According to DFT (PBEsol), the (10-10) surface of Au2CaIn (space group P63/mmc) (12.2 Å thick film) has a work function Φ of 3.57 eV. At the r²SCAN+rVV10 level, v_Rb⁰ in FeRbSe2 (space group C2/c) (supercell of 32 atoms) (remark: doubtful: the moment doesn't fit the electron count, so bands are partly filled on this k-mesh) shows a total magnetization of the cell of 0.545 μ_B and a largest local spin magnetic moment μ_spin of 3.411 μ_B. At the MS-PBEl level, the (100) surface of LaSi4Sr (space group I-4m2) (6.6 Å thick film) shows a work function Φ of 3.28 eV. At the DFT (PBEsol) level, Se_Te (site 2 of 2) in SnTe2Y3 (space group C2/c) (sublattice concentration 1/12) shows a mean density of states in a window of roughly ±0.4 eV centred on EF of 0.325 states/eV per atom. At the DFT (PBEsol) level, the (100) surface of YScTe (space group P4/nmm) (12.6 Å film) shows a work function Φ of 3.35 eV. At the HSEsol level, the (010) surface of NbRbS3 (space group Cmc21) (12.2 Å thick film) shows an electron affinity (EA) of 4.62 eV. According to DFT (PBEsol), a (10-10)-oriented film of CuRh3Ti2 (approx. thickness: 7 Å, orientation: {211} (parent cubic basis), substitution: Mn for outermost Cu) has a nearest-neighbor distance averaged over all atoms of 2.503 Å, a vertical distance between the top and bottom atoms of 6.318 Å and a first-neighbor distance from a substitutional site to the film's host atoms of 2.565 Å. According to HSE06 hybrid DFT, the (010) surface of AlBa2PSi (space group P21/m) (4.3 Å thick film) has a calculated lowest direct band-gap energy E_dir of 0.747 eV. At the DFT (PBEsol) level, a neutral Y vacancy (13-fold site) in Y8Te (space group P-62m) (27-atom cell) shows a mean density of states in a window of roughly ±0.4 eV centred on EF of 1.296 states/eV per atom. According to DFT-LDA, the (100) surface of SSiU (space group P4/nmm) (3.7 Å thick film) has a net magnetic moment μ of 0.82 μ_B/atom. At the DFT (PBEsol) level, the (101) surface of PdRhTi4 (space group P4/mmm) (11.6 Å thick film) shows a surface formation energy of 2.34 J m-2. According to r2SCAN meta-GGA, the (110) surface of NbWMo3 (space group I4mm) (6.7 Å film) has a surface formation energy of 3.13 J m-2. At the DFT (PBEsol) level, v_N⁰ in NSi3Zr5 (space group P-31m) (vs. pure elements, 54 atoms/cell) shows an E_f of 3.28 eV. At the optB88-vdW level, a neutral In vacancy in MgLaZnIn2 (space group I-4m2) (25-atom cell) shows a mean density of states in a window of roughly ±0.4 eV centred on EF of 0.510 states/eV per atom. At the HSE06 hybrid DFT level, the (11-20) surface of Al2O6W (space group P-31m) (7.2 Å thick film) (remark: doubtful: the cell's symmetry or starting geometry may have kept it from a lower structure) shows an electron affinity (EA) of 4.71 eV. According to WC, AlInN4ScY (space group P2/m) has a cell volume per atom of 11.7 Å3/atom. According to SevenNet-0 (machine-learned potential), Li_i⁰ in AgCNO (space group R3m) (vs. pure elements, 32 atoms/cell) (remark: doubtful: the cell's symmetry or starting geometry may have kept it from a lower structure) has an E_f of -1.68 eV. At the r²SCAN+D3(BJ)+SOC level, a neutral Zn-on-Ag antisite in Ag3Zn3In (space group P63/m) (28-atom cell, from the pure elements) (remark: doubtful: it includes the strain energy of another functional's geometry) shows an E_f of 0.28 eV. According to HSEsol, CoPtW (space group Imm2) has a mean density of states in a window of roughly ±0.4 eV centred on EF of 0.497 states/eV per atom. At the DFT (PBEsol) level, a neutral Zn vacancy (site 3 of 3) in MgZnSe2 (space group Cm) (24-atom cell, from the pure elements) (remark: doubtful: it relaxed to a cell whose proportions differ from the given one's by over 8%) shows an E_f of 3.54 eV. According to WC, the (100) surface of GeHfSe (space group P4/nmm) (14.7 Å thick film) (remark: doubtful: it includes the strain energy of another functional's geometry) has a surface formation energy of 1.37 J m-2. According to r2SCAN meta-GGA, the (110) surface of AgScZn2 (space group Fm-3m) (18.0 Å thick film) has a nearest-neighbor distance averaged over all atoms of 2.737 Å, a slab thickness between the outermost nuclei of 16.11 Å and a minimum nearest-neighbour distance of 2.675 Å. According to DFT-LDA, Se_Te (site 1 of 3) in Sc4SiTe3 (space group P2/c) (sublattice concentration 1/12) (remark: doubtful: it includes the strain energy of another functional's geometry) has a substitution energy E_sub of -0.95 eV. At the DFT (PBEsol) level, Pb substituting for Al (site 1 of 3) in Sr2Ag3ZnAl4 (space group P-4m2) (6.25% Pb) shows a lattice parameter a of 4.440 Å, a unit-cell edge length c of 10.89 Å, a doped-site bond distance d_avg, averaged over the 4 nearest neighbours of 2.811 Å and a change in average atomic volume of 1.512 %. According to HSE06 hybrid DFT, Ag_Zn in Al2MgZn2 (space group I4/mmm) (sublattice concentration 1/10) has a mean density of states in a window of roughly ±0.4 eV centred on EF of 0.274 states/eV per atom. At the DFT-LDA level, the (101) surface of MoRu3V2 (space group P4/mmm) (11.1 Å thick film) (remark: doubtful: it includes the strain energy of another functional's geometry) shows a surface formation energy of 3.15 J m-2. At the MS0 level, Pd8Te7Cl (space group P-3m1) (far pair) (remark: doubtful: it includes the strain energy of another functional's geometry) shows an E_int of the pair (< 0 for attraction) of 0.231 eV. At the HSE06 hybrid DFT level, a (001)-oriented film of AgRbS3 (slab thickness of about 10 Å, indexed in the ordered cell, S atoms nearest the surface replaced with Te) shows an ionization energy of 5.29 eV. According to MACE-MPA-0 (machine-learned potential), the (100) surface of AgPdZr (space group I4mm) (8.7 Å thick film) has a surface formation energy of 1.65 J m-2. According to GW (G₀W₀@r²SCAN), MgO6Zn5 (space group Pm) has a calculated maximum bandgap in the neighbourhood of the Fermi energy of 2.717 eV and a calculated energy separation between the highest filled and lowest empty states of 2.717 eV. According to DFT (PBEsol), Ta substituting for Nb (site 3 of 5) in Nb14VSn (space group P4/mmm) (1 in 28) has a substitution energy E_sub of 0.04 eV. At the DFT (PBEsol) level, the (100) surface of CeKSe4 (space group P4/nbm) (6.3 Å thick film) shows an ionization energy of 4.10 eV.